First-principles data

We ran r2SCAN meta-GGA on interstitial C near the interface between nitrided SiO₂ and the polar faces of 4H-SiC (0.4 Å into the 4H-SiC from interface 1, the Si face, (0001), of 4H-SiC against nitrided SiO2, bonded to 4 Si at charge +2, bonded to 4 Si at charge -2) (remark: one site in one model; the defect moves or rebonds away from this site; the same calculation in HSE06 missed its lab check) and found that its U_eff = E(q+1) + E(q−1) − 2E(q) at q = 0 is 0.79 eV and its U_eff = E(q+1) + E(q−1) − 2E(q) at q = -1 is 0.62 eV.